LAK on r2SCAN geometries run on amorphous InGaZnO4 (cooled at 3 K/ps), O atom (bonded to 1 In and 3 Zn; 2.66 Å from the defect) at an O vacancy holding one H (charge -1; as H on metal; the missing O was bonded to 1 In, 1 Ga and 1 Zn; nearest metals In at 1.7 Å, Ga at 1.8 Å, Zn at 2.1 Å, Zn at 2.8 Å and Ga at 3.1 Å) (remark: such values missed their lab check; a learned potential made the glass; metals trap two of the electrons, and in HSE06 such forms are almost never as stable as charge +1) finished: ¹⁷O quadrupolar coupling constant C_Q = -2.69 MHz